Formula	System	Functional	Remark	Solute binding energy relative to a substitutional site in bulk Ru, negative if bound [eV]
In at the symmetric [12̄10] tilt grain boundary with (202̄1) boundary plane in hcp Ru	solute on the Ru site 2.4 Å away from the interface plane, boundary area of 0.72 nm² per solute atom	r2SCAN	this method missed its lab check	-0.21